[ωB97M-V/SMD//B3LYP-D4 with no outer waters] aqueous [Ti(C5H7O2)(H2O)4]²⁺ ion, octahedral, doublet, ligand bound by 2 carbonyl O; ligand, in any protonation state: acetylacetonate: lowest Wiberg bond order from Ti to the ligand's carbonyl O = 0.58, highest Wiberg bond order from Ti to the ligand's carbonyl O = 0.60, lowest Wiberg bond order from Ti to water = 0.33, highest Wiberg bond order from Ti to water = 0.38